Calculated properties

At the HSE06 at r2SCAN's lattice level, a substitutional Te dopant complexed with O at an interstitial site (Te_Si–O_i) in Si (q = +1, point group Cs) shows a mean O–Si distance over 2 neighbors of the defect O atom in a 64-site cell with one k-point of 1.611 Å.